hydroxylated w-ZnO(0001) with a bridging OH coverage of 5.6 nm⁻², surface Zn atom (bonded to 4 O; 1.3 Å below the adsorbate-free surface's top heavy atom; one of 2 alike) beside intact adsorbed acetic acid, coverage 0.92 per nm²; r2SCAN ΔSCF on r2SCAN+rVV10 geometries (remark: the slab has an unscreened polarization field; the slab's own field lowers the top's lines by roughly 0.2 eV against the substrate's; its calibration, in a metal, may not carry over; at best metastable, as a reacted form is lower; a bond of the surface opens); Zn 2p3/2 XPS peak position on a binding-energy scale zeroed at the adsorbate-free surface's vacuum level and calibrated with one measured line 1024.48 eV
InGaZnO₄ (amorphous, bare surface), surface Zn atom (bonded to 3 O, and to O of the adsorbate; 1.6 Å below the adsorbate-free surface's top heavy atom) beside intact adsorbed Si(OEt)4, coverage 0.86 per nm²; r2SCAN ΔSCF on r2SCAN+rVV10 geometries (remark: its lab check passed, but had no case like this; one small patch, and a learned potential made the glass; its calibration, in a metal, may not carry over; at best metastable, as a reacted form is lower); Zn 2p3/2 XPS peak position on a binding-energy scale zeroed at the adsorbate-free surface's vacuum level and calibrated with one measured line 1027.34 eV